* wurtzite GaN with 12.5% Li and 25% Si on the cation sublattice, zero stress, one Ga₃₀Si₁₂Li₆N₄₈ SQS supercell, best unconstrained minimum-energy path found for switching 48 f.u.: r²SCAN+rVV10 volume per cation at the transition state 21.78 Å3, transition-state c/a ratio 1.651, computed energy band gap (at the transition state) 1.45 eV
* SiF₃* → SiF₂* + F* on Pt(111): RPBE//rev-vdW-DF2 barrier height from the adsorbed reactant to the transition state 1.87 eV
* polar orthorhombic hafnia (space group Pca2₁), F replacing O neighboring La replacing Hf (FO–LaHf), most stable configuration of each charge state: DD-r²SCAN (remark: not checked against measurements) V_rel (q = 0) 13.6 Å3, dE_f/dε for biaxial strain in the (001) plane, tension positive, q = 0 -272 meV/%, formation energy change per unit tensile strain under [100] uniaxial stress, defect charge 0 -83 meV/%
* amorphous In-Ga-Zn oxide (In:Ga:Zn = 5:1:6), O atom (neighbours In at 2.06 Å (which has 6 O), In at 2.08 Å (5 O), In at 2.14 Å (6 O); 3.62 Å from the defect) at an O vacancy (charge 0; the missing O was bonded to 4 Zn; nearest metals Zn at 1.5 Å, Zn at 1.6 Å, Zn at 1.7 Å, Zn at 2.9 Å and Zn at 3.2 Å), 1 eV broadening, energy scale calibrated to ZnO's measured peak: LAK with a full core hole on r²SCAN geometries (remark: not checked against measurements; a learned potential made the glass) O K-edge XAS peak cross-section (1st of 2 peaks) 1.04 Mb, O K-edge XANES peak height (absolute cross section, 2nd of 2 peaks) 0.69 Mb
* clean InP(001)-2×4 mixed-dimer model, reaction GeH4(g) → GeH3* + H* (dissociative adsorption; GeH3 goes to the In atom and H to the P atom) at the two atoms of one dimer (bare In and bare P), calculated in a cell of 2.77 square nanometers: transition-state theory on RPBE//r²SCAN+rVV10 (remark: r2SCAN+rVV10 missed its lab check on barriers) common logarithm of the reaction rate in s⁻¹ per open site under 1 Torr of reactant gas at 400 °C -3.0, common logarithm of the reaction rate in s⁻¹ per open site under 1 Torr of reactant gas at 550 °C -1.6, common logarithm of the reaction rate in s⁻¹ per open site under 1 Torr of reactant gas at 700 °C -0.7
* C on Si's site with added H near the interface of nitrided SiO2 on 4H-SiC(11-20), d = 6.8 Å into 4H-SiC from interface 1: DFT-HSE06 (remark: one site in one model; not checked against measurements) binding energy (bound if positive) versus interstitial H at a depth of 6.8 Å in 4H-SiC, Fermi energy at the CBM of 4H-SiC 0.83 eV
* aluminum nitride, Hf replacing Al neighboring Ti replacing Al (HfAl–TiAl), charge +1, spin 1/2, about Cs symmetry, nucleus: Al with 4 N at 1.86 to 1.89 Å, 3.24 Å from the atom with the most spin, mean of 2 alike: r²SCAN on HSE06 geometries (remark: the isotropic part lacks core polarization) isotropic hyperfine parameter a for ²⁷Al 6.17 MHz, ²⁷Al anisotropic hyperfine constant b (A∥ = a + 2b) 0.82 MHz
* S-for-anion substituted P42/nmc ZrO₂, 3.12% of the anion sites, unstrained Zr₃₂O₆₂S₂ supercell: DFT-PBEsol (remark: the same calculation in r2SCAN+rVV10 missed its lab check; the tetragonal cell is distorted, and is tetragonal only on average) relative energy (polar Pca2_1 phase = 0) 35.1 meV per formula unit
* diniobium nitride (space group P-31m), Y diffusing by the vacancy mechanism, on the Nb sublattice, in a pair with one Nb vacancy: RPBE on r²SCAN geometries (remark: not checked against measurements; activation energies built on it missed their lab check) migration energy in the (001) plane 3.24 eV, upper bound on the migration barrier for three-dimensional diffusion 3.49 eV, highest saddle-point energy for solute jumps, relative to the most stable solute–vacancy pair 1.95 eV
* amorphous indium zinc oxide with an atomic In:Zn ratio of 1:5, O atom (bonded to 3 Zn; to 4 Zn without the defect; 1.63 Å from the defect) at interstitial H (charge +1; as a hydroxyl; nearest metals Zn at 2.3 Å, Zn at 2.4 Å, Zn at 2.8 Å, Zn at 2.8 Å and Zn at 2.8 Å): HSE06 on r²SCAN geometries (remark: such values missed their lab check; a learned potential made the glass) ¹⁷O quadrupolar coupling constant C_Q 3.76 MHz
* clean Ru(0001), Ru atom (bonded to 5 O, and to 2 Ru of the surface) of intact adsorbed Ru(acac)3, adsorbed at an areal density of 0.63/nm²: RPBE ΔSCF on r²SCAN+rVV10 geometries (remark: its lab check passed, but had no case like this; partly dissociated, with a bond stretched by over 18%; less sure for a transition metal in a compound) binding energy of the Ru 3d5/2 photoemission line (zero at the Fermi level, calibrated using one measured line) 280.52 eV, ruthenium 3d5/2 core-electron binding energy shift (ΔCEBE) from the same level in the substrate 0.52 eV
* cobalt disilicide (space group Fm-3m), fluorite phase, (111)[1-10] shear deformation with the remaining strain components free to relax: DFT-r2SCAN ε_⊥ (normal to the slip plane) at shear strain γ = 1.4% 0.0 %, ε_⊥ (normal to the slip plane) at shear strain γ = 3.5% -0.1 %, ε_⊥ (normal to the slip plane) at shear strain γ = 7% -0.3 %, ε_⊥ (normal to the slip plane) at shear strain γ = 10.5% -0.9 %